Calculated properties

thermal ALD of MoSi2 on Si-terminated hexagonal MoSi2(10-11) from MoH2Cp2, then SiH3Cl, doses: 10 Pa for 2 s then 100 Pa for 10 s, with 5 s purges by a mean-field microkinetic model on optB88-vdW//rev-vdW-DF2 (worse than guessing on published processes) (remark: this model missed its lab check; growth from the precursor alone may be false; the model has no sink for the precursor's carbon, so any that stays limits growth; some by-products' volatility is assumed; no growth of MoSi2; that may be false, as this functional puts deposition too far uphill) => net growth per cycle (GPC) of Mo at 100 °C 0.00 atoms/nm², net growth per cycle (GPC) of Si at 100 °C 0.00 atoms/nm²
thermal ALD of Mo2N on Mo/N-terminated β-Mo2N(001) from MoH2Cp2, then NH3, then H2, doses: 10 Pa for 2 s then 100 Pa for 10 s then 100 Pa for 10 s, with 5 s purges by a mean-field microkinetic model on optB88-vdW//rev-vdW-DF2 (worse than guessing on published processes) (remark: this model missed its lab check; the model lacks some of a nitride's states, so a lack of growth may be false; the precursor already loosens a ligand as it lands; the model has no sink for the precursor's carbon, so any that stays limits growth; saturation is unsure, as dense layers rebuild the surface; no growth of Mo2N, with solid C favoured; that may be false, as this functional puts deposition too far uphill) => net growth per cycle (GPC) of Mo at 100 °C 0.00 atoms/nm², net growth per cycle (GPC) of N at 100 °C 0.00 atoms/nm², net growth per cycle (GPC) of Mo at 200 °C 0.0065 atoms/nm², net growth per cycle (GPC) of N at 200 °C 0.0065 atoms/nm², net growth per cycle (GPC) of Mo at 300 °C 0.024 atoms/nm², net growth per cycle (GPC) of N at 300 °C 0.024 atoms/nm²
Mo$_{5}$Si$_{3}$-on-Mo$_{5}$Si$_{3}$(110) thermal ALD (Si termination, Mo(N(CH$_{3}$)$_{2}$)4 first, SiHCl$_{3}$ second, H$_{2}$ third), doses: 10 Pa for 2 s then 100 Pa for 10 s then 100 Pa for 10 s, with 5 s purges by a mean-field microkinetic model on RPBE//rev-vdW-DF2 (worse than guessing on published processes) (remark: this model missed its lab check; growth from the precursor alone may be false; the model has no sink for the precursor's carbon, so any that stays limits growth; some by-products' volatility is assumed; no growth of Mo5Si3; that may be false, as this functional puts deposition too far uphill) => net growth per cycle (GPC) of Mo at 100 °C 0.00 atoms/nm², net growth per cycle (GPC) of Si at 100 °C 0.00 atoms/nm², net growth per cycle (GPC) of Mo at 200 °C 0.00 atoms/nm², net growth per cycle (GPC) of Si at 200 °C 0.00 atoms/nm², net growth per cycle (GPC) of Mo at 300 °C 0.00 atoms/nm², net growth per cycle (GPC) of Si at 300 °C 0.00 atoms/nm²
Mo thermal ALD process Mo(CH$_{2}$CHCHCH$_{2}$)$_{3}$/O$_{3}$/H$_{2}$ on Mo(110), doses: 10 Pa for 2 s then 100 Pa for 10 s then 100 Pa for 10 s, with 5 s purges by a mean-field microkinetic model on r²SCAN+rVV10//rev-vdW-DF2 (worse than guessing on published processes) (remark: this model missed its lab check; depends on steps whose barriers are unknown; the precursor already loosens a ligand as it lands; the model has no sink for the precursor's carbon, so any that stays limits growth; saturation is unsure, as dense layers rebuild the surface; self-limited growth) => net growth per cycle (GPC) of Mo at 400 °C 1.3 atoms/nm²